harmonic transition-state theory on RPBE//rev-vdW-DF2 run on *RuF5 → *RuF4 + *F on Ru(0001) predosed with fluorine to 11.8 atoms nm⁻², A = 1.02 nm² (remark: the barrier may be too high, as the path starts above the reactants' lowest state; may be too fast, as any rise to the separated fragments isn't counted) finished: log10 of the reactive sticking coefficient at 300 °C, neglecting site blocking by the layer = -31.6
harmonic transition-state theory on r²SCAN+rVV10//rev-vdW-DF2 run on splitting of surface-bound N2H4 into 2 surface-bound NH2 fragments on rhodium(211) with a pre-existing chlorine coverage of 5.6 atoms per nm², A = 1.07 nm² (remark: the same calculation in rev-vdW-DF2 missed its lab check on clean surfaces' barriers; any barrier to entering the layer is left out; the slab's lower magnetic state isn't used) finished: log10 of the reactive sticking coefficient at 300 °C, neglecting site blocking by the layer = 0.0
harmonic transition-state theory on optB88-vdW//rev-vdW-DF2 run on loss of one O atom from adsorbed HCOOH to the Mo(321) surface, leaving CHOH* and O*, at a C6H6 precoverage of 1.2 per nm², A = 1.67 nm² (remark: the same calculation in rev-vdW-DF2 missed its lab check on clean surfaces' barriers; any barrier to entering the layer is left out) finished: log10 of the reactive sticking coefficient at 300 °C, neglecting site blocking by the layer = 0.0